First-principles data

According to PBEsol, Si: silicon with 1 Pd and 2 H added, and 1 Si removed, in charge state −1, structure 8c1053 has an energy relative to the starting structure of -0.99 eV.